Simulation summary

rhombohedral AgHF2 (space group #166), S atom occupying a F lattice site (S_F), 1 in 16 / DFT (PBE) / total spin magnetic moment of the cell: 0.998 Bohr magnetons / maximum local spin moment: 0.145 Bohr magnetons
cubic WO3 (space group #221), neutral interstitial H atom (H_i), 32-atom cell / DFT (PBE) / total spin magnetic moment of the cell: 0.996 Bohr magnetons / maximum local spin moment: 0.264 Bohr magnetons
trigonal Ga2AlPAs2 (space group #156), Sn atom occupying an As lattice site (Sn_As) (next to 4 Ga), 1 in 8 / AM05 (remark: doubtful: the moment doesn't fit the electron count, so bands are partly filled on this k-mesh) / total spin magnetic moment of the cell: 0.547 Bohr magnetons / maximum local spin moment: 0.166 Bohr magnetons
HfZr3O8 (space group P1), neutral Zr vacancy (site 3 of 3), 36-atom cell / optB88-vdW / total spin magnetic moment of the cell: 4.001 Bohr magnetons / maximum local spin moment: 0.599 Bohr magnetons